Crystal, Space group, Functional, Remark, Result
cubic MnFe, Pm3̄m, r²SCAN, -, largest atomic moment 3.26 μB; magnetisation 0.00 T; size of the spin polarisation at Fermi level 0.00 %; lead of parallel spins over the best other order -123 meV per magnetic atom
triclinic Cu₂Zn₃(PO₄)₄, P1, r2SCAN+U, the magnetic order is undecided, largest atomic moment 0.30 μB; magnetisation 0.00 T; lead of parallel spins over the best other order 0.0 meV per magnetic atom